First-principles data

## amorphous HfO2 with 6.7 OH per nm², reaction OH* + nPrCOOH → C4H7O2* + H2O (nPrCOOH = butanoic acid), 1.19 nm² cell
optB88-vdW//r²SCAN+rVV10 results
remark: not checked against measurements; one patch of a glass that a learned potential made; other bonds change too
ΔE_rxn (separated reactants → adsorbed products): -1.58 eV
reaction energy including product desorption, relative to the separated reactants: -0.55 eV
product desorption energy: 1.04 eV